rMS-RPBEl gives tetragonal CdIr2Ga2 (P4/mbm, No. 127) a cell volume per atom of 15 Å³/atom.